Computed values

At the RPBE//rev-vdW-DF2 level, the reaction SiHCl3* → SiCl3* + H* on Si-terminated tetragonal MoSi2(112) (remark: the reactant is unbound in this method, so this means little) shows an activation energy (Ea) relative to the adsorbed reactant state of 0.67 eV.
At the rev-vdW-DF2 level, the B_Ru defect 2.3 Å below the Ru(10-11) surface (remark: a host atom moved far off its site) shows a z(B) − z(top atoms of clean surface) of -3.05 Å, a B displacement from the ideal lattice site of 0.78 Å, a shortest B–Ru distance of 2.06 Å, a Bader charge on B of 0.06 e and a maximum relaxation distance of any host atom of 1.31 Å.
At the HISS + one-dimensional multiphonon theory with HSE06 coupling level, a complex of substitutional B and substitutional Zn (B_Si–Zn_Si) in diamond cubic Si (total magnetic moment 1 μB for q = 0 and 0 μB for q = -1) (remark: the spin is unsure; from an extrapolated curve; other routes probably dominate; such values missed their lab check badly, and real capture can be far faster) shows a hole trapping cross-section at 300 K, direct multiphonon mechanism, trap charge -1 before capture of 6.9e-14 cm².
According to r²SCAN, polar orthorhombic (Pca21) HfO2 with Sr on 3.12% of the cation sites and compensating vacancies on 1.56% of the O sites ((111) film at 0% biaxial strain, one quasi-random Hf31SrO63 cell, single domain, axis 1 the long one and 3 along the polarization as counted from fluorite) (remark: not checked against measurements) has a second-order elastic constant C11 of 368 GPa, a second-order elastic constant C22 of 390 GPa, a second-order elastic constant C33 of 389 GPa, a second-order elastic constant C23 of 126 GPa, a second-order elastic constant C13 of 108 GPa and a second-order elastic constant C12 of 139 GPa.
At the ωB97M-V//ωB97X-D3(BJ) level, the gas-phase dissociation SnCl4(OMe2)⁺ (in loosely held pieces) → SnCl4⁺ + Me2O (remark: not checked against measurements) shows an energy change on dissociation at 0 K of 1.86 eV.
According to r²SCAN+rVV10, isolated Ta atom on a suspended pristine InSe monolayer (remark: this method missed its lab check; the atom pulls one of the sheet's from its place) has a relative energy of the permeation transition state (reference: isolated atom) of -3.42 eV and an ETS for penetration vs. bulk Ta of 4.88 eV.
According to r²SCAN on r²SCAN+rVV10 geometries, intact adsorbed O2 on clean CoSi2(111) with the surface stacking sequence Si/Co/Si (at a coverage of 0.91/nm²) (remark: at best metastable, as a reacted form is lower; a bond of the surface opens) has a work function Φ of the adsorbate/substrate system of 5.63 eV.
At the r²SCAN with HSE06 band edges level, Ga on Ca's site in CaF2 (space group Fm-3m) (remark: such peaks were too low in GaN; this method missed its lab check on levels) shows an emission peak energy for radiative hole capture in charge state -1 of 3.35 eV.
According to HSE06-D3(BJ)//r²SCAN+rVV10 with a ωB97M-V cluster correction, the etch step (*N)2SiF2 + HCOOH(g) → (*N)SiF2(OCHO) + *NH (HCOOH breaking the Si-N back bond; once the site has reacted with 1 HF; the site also has a dative bond to *NH2) on β-Si3N4(0001) slab capped with 6.0 NH2/nm² and 6.0 NH/nm² (lateral cell size: 1.50 nm²) (remark: r2SCAN+rVV10 missed its lab check on barriers; other bonds change too) has a reverse barrier height of 3.20 eV.
At the PBEsol on r²SCAN+rVV10 geometries level, an unsupported 8-cation-layer ZrO2 (-101) slab cleaved from the monoclinic P21/c phase (F substituted for O at 2 F per O, 1 O replaced per 35 Å² on each face) (remark: not checked against measurements) shows a specific surface energy (mean of both faces, relative to the crystal and free HF and H2O at 0 K) of 0.22 J/m2, a relative energy ΔE with the bulk m-phase (P21/c) and isolated HF and H2O at 0 K as reference states of 60.7 meV per cation, a ΔE per O → 2 F exchange vs. the bare slab (HF in, H2O out, negative if favorable) of -2.476 eV and a magnitude of the vacuum-level offset between the two faces of 0.00 eV.
At the PBEsol (partly with r²SCAN force constants) + T-matrix and Boltzmann transport level, substitutional Ge on the Si site (Ge_Si) in β-SiC (charge q = 0, n_def = 1×10²⁰ cm⁻³) (remark: the same calculation in r2SCAN missed its lab check; may not be converged in the phonon mesh) shows a phonon thermal conductivity at 300 K with the defect's mass mismatch but unchanged force constants of 250 W/m·K and a LTC at 300 K with the defect modelled solely by changes in interatomic force constants of 456 W/m·K.
According to B2GP-PLYP-D3(BJ)//ωB97X-D3(BJ), the gas-phase dissociation tBuF → CH3CF(CH2)CH3 + H (parent molecule: tert-butyl fluoride) (remark: not checked against measurements) has a bond strength (BDE, 0 K) of 4.30 eV.